{"compound": "monoclinic MgCrP2O7", "space_group": "C2, no. 5", "method": "r2SCAN+U", "remark": "without LO-TO splitting", "highest phonon wavenumber at q = 0 (without LO–TO splitting) [cm-1]": 1172}